Computed values

Task: estimate the PBEsol result for Co substituting for Au in MnFeAuAl (space group F-43m) (1 in 8).
Answer: unit-cell parameter a 5.944 Å, mean dopant-site bond length (CN = 8) 2.447 Å and change in average atomic volume -2.411 %

Q: What does r2SCAN give for a (110)-oriented surface of indium monoantimonide (11.5 Å film)?
A: The mean nearest-neighbour distance is 2.826 Å, the geometric slab thickness excluding atomic radii is 9.825 Å and the minimum nearest-neighbour distance is 2.807 Å.